{"formula": "Ti₄CoBi₂", "sg": "I4/mcm", "case": "(1 0 1) face, 4.4-Å-thick slab", "xc": "DFT-LDA", "density of electronic states g(E) within roughly 0.2 eV on either side of the Fermi level [states/eV per atom]": 1.361}
{"formula": "Rb₃NiF₇", "sg": "P4/mbm", "case": "neutral rubidium interstitial (Rbᵢ), 44-atom supercell", "xc": "MS0", "net spin magnetization integrated over the cell [μB]": 1, "maximum local spin moment [μB]": 0.437}
{"formula": "TaNb3C2N2", "sg": "P-6m2", "case": "(11-20) surface, 7.5 Å film", "xc": "DFT (PBEsol)", "surface energy per unit area [J/m^2]": 3.35}
{"formula": "SrCu₂SiS₄", "sg": "I4̄2m", "xc": "DFT (PBEsol)", "bulk modulus B [GPa]": 66}
{"formula": "Ti₃TaWC₅", "sg": "R3m", "case": "neutral carbon-site vacancy (V_C) (site 2 of 5), 40-atom supercell", "xc": "DFT (r2SCAN)", "average displacement of first-nearest-neighbor atoms away from the defect site [Å]": 0.090, "largest displacement of a host atom [Å]": 0.107}
{"formula": "AuInTe₂", "sg": "I4̄2m", "xc": "DFT (r2SCAN)", "mean atomic volume [A^3/atom]": 35.0}
{"formula": "MgNi₄Ag₄", "sg": "I4/mmm", "xc": "BEEF-vdW", "E_f [eV atom⁻¹]": 0.11}
{"formula": "YSc2Al6", "sg": "P6/mmm", "xc": "DFT-LDA", "density of electronic states g(E) within roughly 0.2 eV on either side of the Fermi level [states/eV per atom]": 0.393}
{"formula": "Ba₂PtAuAl₄", "sg": "Amm2", "case": "(0 1 0) face, 10.7-Å-thick slab", "xc": "hybrid DFT (HSE06)", "remark": "doubtful: it includes the strain energy of another functional's geometry", "surface energy per unit area [J/m^2]": 1.06}
{"formula": "Pb₄SnS₄Se", "sg": "Cm", "case": "(0 1 0) face, 6.3-Å-thick slab", "xc": "DFT (PBEsol)", "calculated energy band gap [eV]": 0.25}
{"formula": "Mg₃Au", "sg": "P6₃cm", "xc": "r2SCAN+SOC", "remark": "doubtful: it includes the strain energy of another functional's geometry", "E_f [eV atom⁻¹]": -0.45}
{"formula": "ScTe (scandium monotelluride)", "sg": "P4/nmm", "case": "(1 1 0) face, 5.6-Å-thick slab", "xc": "DFT (PBEsol)", "work function Φ [eV]": 3.70}
{"formula": "ZrTi2Sn2Se10", "sg": "C2/m", "xc": "r2SCAN+D3(BJ)", "E_f [eV atom⁻¹]": -0.98}
{"formula": "TaNi₂Al₅", "sg": "I4/mmm", "case": "zirconium replacing tantalum (Zr_Ta), sublattice concentration 1/5", "xc": "DFT (PBEsol)", "density of electronic states g(E) within roughly 0.4 eV on either side of the Fermi level [states/eV per atom]": 0.299}
{"formula": "RhGeTe", "sg": "Pbca", "case": "Bi substituting for Te, 1 in 8", "xc": "hybrid DFT (HSE06)", "calculated energy gap between occupied and unoccupied states [eV]": 0.000}
{"formula": "CsBaTeF", "sg": "P4/nmm", "xc": "SevenNet-0 (machine-learned potential)", "remark": "doubtful: it relaxed to a cell whose proportions differ from the given one's by over 8%", "E_f [eV atom⁻¹]": -2.13}